DFT results

* α-Ge₃N₄, +0.5% biaxial strain in the (0001) plane: DFT-LDA out-of-plane strain normal to (0001) -0.321 %
* hexagonal YLuO₃ (P6₃/mmc, hexagonal): DFT (PBE) calculated Eg 3.2 eV
* rhombohedral SnSi₁₁ (R3, rhombohedral), +1.5% biaxial strain in the (0001) plane: RPBE calculated direct gap Eg,dir 0.699 eV
* orthorhombic Zn₂Hg₂SeSTe₂ (Pmm2, orthorhombic): SevenNet-0 (machine-learned potential) G_VRH 13.14 GPa, Young's modulus (Voigt–Reuss–Hill average) 35.87 GPa
* cubic Nb₂C (Fd-3m, cubic): SevenNet-0 (machine-learned potential) enthalpy of formation -0.5 eV atom⁻¹; vs lab value: Nb2C (Mo2C type, hexagonal, P63/mmc): formation enthalpy -190 kJ/mol (298 K)
* rock-salt AgCl (Fm-3m, cubic), -3% biaxial strain in the (111) plane: GLLB-SC calculated direct gap Eg,dir 4.018 eV; vs lab value: unstrained AgCl (Fm-3m): smallest direct gap 5.15 eV
* cubic PbSrCrBiSe₆ (F-43m, cubic), on the lattice of BaSrCrBiSe6: DFT (PBE) mean nearest-neighbour (NN) spacing 2.748 Å, average nearest-neighbor distance at the 12-coordinate Pb site 3.727 Å
* monoclinic Mo₄SSeTe₆ (Pm, monoclinic): rev-vdW-DF2 V/N 24 Å3/atom
* hexagonal NbWS₂Se₂ (P-6m2, hexagonal), +3% uniaxial strain along [11-20]: optB88-vdW near-Fermi-level density of states (DOS, window half-width ≈ 0.2 eV) 0.464 states/eV per atom
* rhombohedral VO (R-3m, rhombohedral), -0.5% uniaxial strain along [0001]: PBE+U net magnetic moment μ 0.0 Bohr magnetons per atom
* BiTaC2 (P63mc), on the lattice of BiVC2: r2SCAN+D3(BJ) conduction-band effective mass 0.44 m_0
* orthorhombic GeSiO₄ (Cmmm, orthorhombic): optB88-vdW (remark: without LO-TO splitting) top zone-centre optical mode 854 1/cm
* trigonal TaSi₄C₅ (P3m1, trigonal): PET-OMat-S (machine-learned potential) lowest Γ-point phonon frequency excluding acoustic modes (imaginary reported as negative) 77.89 1/cm
* CuZr (Pm-3m), +0.8% uniaxial strain along [110]: r2SCAN meta-GGA near-Fermi-level density of states (DOS, window half-width ≈ 0.2 eV) 1.340 states/eV per atom, avg. Fermi velocity vF 3.038 10⁵ m/s, maximum spin magnetic moment on a single atom 0.001 μB
* orthorhombic Ge₂InSb₃Se₈ (C222, orthorhombic), on the lattice of Ge2BiSb3Se8: DFT (PBE) near-Fermi-level density of states (DOS, window half-width ≈ 0.4 eV) 0.314 states/eV per atom
* cubic FeMo₇ (Im-3m, cubic): SevenNet-0 (machine-learned potential) lowest Γ-point phonon frequency excluding acoustic modes (imaginary reported as negative) 71.81 1/cm
* cubic VCoSi (F-43m, cubic): PET-OMat-S (machine-learned potential) G_VRH 95.72 GPa, Young's modulus (Voigt–Reuss–Hill average) 245.9 GPa, C11 315.0 GPa, C12 128.0 GPa, C44 97.23 GPa
* tetragonal Ba₂AlTaO₆ (P4/mmm, tetragonal): DFT-LDA lowest Γ-point phonon frequency excluding acoustic modes (imaginary reported as negative) 111.7 1/cm
* orthorhombic SrTiO₃ (Amm2, orthorhombic): WC calculated Eg 2.0 eV; vs lab value: SrTiO3 (perovskite): band gap 3.2 eV (indirect, approximate)
* hexagonal NbMoSe₂Te₂ (P-6m2, hexagonal), at 1.5 GPa: DFT-LDA calculated Eg 0.0 eV
* Zn2V2SiO7 (P-421m): PBE+U maximum spin magnetic moment on a single atom 1.880 μB
* SrRuO3 (I4/mcm), +3% uniaxial strain along [110], other dimensions held: PET-OMat-S (machine-learned potential) energy relative to the unstrained structure 8.472 meV atom⁻¹, uniaxial stress (+ tensile, − compressive) 6.863 GPa
* PbSnGeTe4, sheet, -0.8% biaxial strain in its plane: DFT (PBE) near-Fermi-level density of states (DOS, window half-width ≈ 0.2 eV) 0.527 states/eV per atom
* trigonal TiVCSn (P3m1, trigonal), at 12 GPa: DFT (PBEsol) net magnetic moment μ 0.1 Bohr magnetons per atom